titanium diffusion in the Rh lattice
functional: RPBE
remark: the same calculation in r2SCAN missed its lab check
Em(Ti_Rh–V_Rh): 1.84 eV